Calculations on a bilayer of HfSSe (S-Hf-Se from the bottom) on HfSSe (Se-Hf-S from the bottom) sliding from AcB CaB to AcB AbC stacking (stacking written from the bottom layer up, anion sites capitalized) with r2SCAN+rVV10 (remark: not checked against measurements) yield a shear domain wall energy (Frenkel-Kontorova model) of 0.668 eV/nm, an EDW (tensile wall, FK model) of 1.048 eV/nm and a width of a tensile domain wall in the Frenkel–Kontorova model of 7.56 nm.

With optB86b-vdW, we obtain for a parallel InS bilayer (GaSe prototype) translating from AbbA BccB to AbbA CaaC stacking (stacking written from the bottom layer up, anion sites capitalized) (remark: not checked against measurements) a shear domain wall energy (Frenkel-Kontorova model) of 0.674 eV/nm, an EDW (tensile wall, FK model) of 1.130 eV/nm and a width of a tensile domain wall in the Frenkel–Kontorova model of 5.51 nm.

Calculations on a bilayer of α-In2Se3-type Al2Se3 (fourfold side down) on α-In2Se3-type Al2Se3 (fourfold side up) sliding from AcBbA BcCaB to AcBbA CaAbC stacking (sites lettered from the bottom, anions in capitals) with DFT-LDA (remark: not checked against measurements) yield a shear domain wall energy (Frenkel-Kontorova model) of 0.697 eV/nm, an EDW (tensile wall, FK model) of 1.184 eV/nm and a width of a tensile domain wall in the Frenkel–Kontorova model of 8.23 nm.

Calculations on a parallel bilayer of WSi2N4 sliding from AbBcBbA BcCaCcB to AbBcBbA CaAbAaC stacking (under a vertical pressure of 2 GPa, sites lettered from the bottom, anions in capitals) with r2SCAN+rVV10 (remark: not checked against measurements) yield a shear domain wall energy (Frenkel-Kontorova model) of 2.112 eV/nm, an EDW (tensile wall, FK model) of 3.520 eV/nm and a width of a tensile domain wall in the Frenkel–Kontorova model of 9.83 nm.

Calculations on parallel-aligned 2L GaSe under interlayer sliding from AbbA-BccB to AbbA-CaaC stacking (with +2% biaxial strain applied, stacking notation starts at the bottom, capitals mark anions) with optB86b-vdW (remark: not checked against measurements; sensitive to the choice of valence shells) yield a shear domain wall energy (Frenkel-Kontorova model) of 0.676 eV/nm, an EDW (tensile wall, FK model) of 1.063 eV/nm and a width of a tensile domain wall in the Frenkel–Kontorova model of 6.15 nm.